Computed values

With r²SCAN, we obtain for RbCuMnTe2 [I-4m2, No. 119] a magnetic moment per atom of 1.0 μ_B/atom. Calculations on InVF6 [Fm-3m, No. 225] (constrained to the LuVF6 lattice) with r²SCAN yield a magnetic moment per atom of 0.2 μ_B/atom. Calculations on Cu3Nb2S8 [P-3m1, No. 164] with r2SCAN+rVV10 yield a magnetic moment per atom of 0.2 μ_B/atom. With GGA-PBEsol, we obtain for MoAu5 [P2/m, No. 10] (-0.8% equibiaxial strain in (001)) a magnetic moment per atom of 0.0 μ_B/atom. Calculations on Rh3Pt2Ni [P3m1, No. 156] with GGA-PBEsol (remark: not the ground state) yield a magnetic moment per atom of 0.3 μ_B/atom. With r²SCAN, we obtain for MgV2O5 [Cmcm, No. 63] ([001]–[100] shear strain: +3.38%) a magnetic moment per atom of 0.2 μ_B/atom. Calculations on VW3S7Te [P3m1, No. 156] with HSE06+D3(BJ) yield a magnetic moment per atom of 0.1 μ_B/atom. With OFR2, we obtain for Fe5GaSn2 [P4/mmm, No. 123] a magnetic moment per atom of 1.3 μ_B/atom. Calculations on V2FePt9 [P4/mmm] with HSE12 (remark: doubtful: the cell isn't fully relaxed) yield a magnetic moment per atom of 0.9 μ_B/atom. With BLYP, we obtain for Cu2CrGaO4 [P-3m1, No. 164] (spin spiral, turn angle 120°) a magnetic moment per atom of 0.0 μ_B/atom. Calculations on LuMn2Sn2 [I4/mmm, No. 139] (-3% equibiaxial strain in (100)) with r²SCAN (remark: not the ground state) yield a magnetic moment per atom of 0.0 μ_B/atom. Calculations on Ag2CoGeSe4 [Pmn21] (spins up-up-down-down) with r²SCAN yield a magnetic moment per atom of 0.0 μ_B/atom.